K₂NaAl₃Sn₁₅ [P1, no. 1] (temperature: 900, bands: hse06, carriers: holes, doping: 19) was studied in strained cells' levels (r2SCAN, without spin-orbit coupling), where its deformation potential constant for holes equals 2.0 eV.

In4S3 [Cmc21] (temperature: 600, bands: hse06, carriers: holes, doping: 19) was studied in strained cells' levels (r2SCAN, without spin-orbit coupling), where its deformation potential constant for holes equals 3.1 eV.

KAg₃Sn₄Ge₃Si₃As₁₂ [R3, no. 146] (temperature: 300, bands: hse06, carriers: holes, doping: 19) was studied in strained cells' levels (r2SCAN, without spin-orbit coupling), where its deformation potential constant for holes equals 0.7 eV.